Calculated properties

trigonal GaBP2 (P3m1, #156) by PET-OMat-S (machine-learned potential) (remark: without LO-TO splitting) → top optical phonon 684 cm-1
tetragonal NiCuAl2 (P4/mmm, #123), cadmium dopant on a copper site, site fraction 1/8 by PBE → lattice constant a 2.942 Å, lattice constant c 6.015 Å, mean distance from the doped site to its 14 nearest neighbours 2.819 Å, change in volume per atom 2.674 %